trigonal Mg2ZnO3 (P-3m1, #164), -1% biaxial strain parallel to (0001) | PBEsol (remark: without LO-TO splitting) | highest zone-center phonon frequency: 587 cm⁻¹